Crystal	Space group	Theory	Remark	Formation energy from the elements [eV/atom]
Sn2SiGe2	R3m	PBEsol	-	0.1
PtS8Ti3	No. 164	vdW-DF-cx	doubtful: it includes the strain energy of another functional's geometry	-1.4
ordered AlSe0.5S0.5	No. 187	rev-vdW-DF2	-	-0.9
MoPt4	I4/m	TPSS	doubtful: it includes the strain energy of another functional's geometry	-0.3
MnPb4Se2Te3	No. 107	r2SCAN+rVV10	not the ground state	-0.5
CaIr3LaRh	No. 166	SG4	-	-0.5
Lu4CTe3	Cmmm	SevenNet-0 (machine-learned potential)	-	-1.1
BaNiP2V	No. 119	HSE06	doubtful: it includes the strain energy of another functional's geometry	-1.0
Bi2Cl8S2Zn3	No. 12	r2SCAN+D4	-	-1.1
CaS3Sn	No. 63	PBEsol	-	-1.1
Sr2Mg2SiGe	Ima2	r2SCAN	-	-0.6
CaSeF	C2/m	PBEsol	-	-2.4
Ga2NP	No. 51	SCAN	doubtful: it includes the strain energy of another functional's geometry	0.0
Ca2FNiO3	No. 129	r2SCAN	-	-2.6
NbRe2S4Se2	No. 156	LDA	doubtful: it includes the strain energy of another functional's geometry	-0.6
SSn3	No. 182	PBEsol	-	0.0
GeS2Se2W	No. 12	rVV10	-	-0.3
Cr3Si-type Mo3Pt	-	HSE06	-	-0.1
Ni5RuTaW	No. 38	vdW-DF-cx	doubtful: it includes the strain energy of another functional's geometry	-0.2
Mg2Zn5S5Se2	Cm	PBEsol	-	-0.9
AlLiO6Pb2	No. 146	PBEsol	-	-1.6
Co8Hf3Sc	No. 160	PBEsol	-	-0.4
LiInGeSe4	I-4	PET-OMat-S (machine-learned potential)	-	-0.6
Ti8MoWIr6	I4/mmm	MACE-MPA-0 (machine-learned potential)	-	-0.7